TaWB [No. 63] by hybrid DFT (HSE06) -> calculated band gap Eg 0.00 eV
Sc2AlN3 [P-3m1], -1.5% biaxial strain in the (0001) plane, other dimensions held by DFT-PBEsol -> calculated direct band gap 1.740 eV
MnIn [No. 191], +1% uniaxial strain along [11-20] by DFT-PBEsol -> lowest zone-center optical phonon frequency (negative if imaginary) 34.64 cm⁻¹
SrSnS2 [R-3m] by PET-OMat-S (machine-learned potential) -> shear modulus (VRH average) 28.78 GPa, Young's modulus (Voigt–Reuss–Hill average) 72.53 GPa, elastic stiffness c11 84.69 GPa, elastic stiffness c12 27.45 GPa, elastic stiffness c13 37.65 GPa, elastic stiffness c33 78.85 GPa